{"formula": "Au2HgSiS2Se2", "sg": "C2", "xc": "PET-OMat-S (machine-learned potential)", "Hill-averaged shear modulus G_H [GPa]": 4.95, "VRH-averaged elastic modulus E [GPa]": 12.19, "ν_VRH": 0.232, "longitudinal wave speed c_L in a polycrystal [km/s]": 1.524, "speed of sound (shear waves, polycrystal) [km/s]": 0.900, "Debye temperature (elastic) [K]": 96.95}
{"formula": "barium gallium antimonide BaGaSb", "sg": "P3m1, trigonal", "xc": "DFT (LDA)", "Hill-averaged shear modulus G_H [GPa]": 23.50, "VRH-averaged elastic modulus E [GPa]": 59.57, "C11 [GPa]": 78.33, "C12 [GPa]": 22.93, "C13 [GPa]": 32.64, "C33 [GPa]": 53.97}